clean (111) surface of nickel, etch step CF4(g) → CF3 (on 1 Ni) + F (on 3 Ni) (CF4 breaking its C-F bond), surface unit cell of 0.83 nm²
functional: r2SCAN+rVV10
interatomic F-C distance in the activated complex (bond cleaved by the reaction): 1.95 Å
ω_imag at the TS, lower bound on its absolute value: 415 1/cm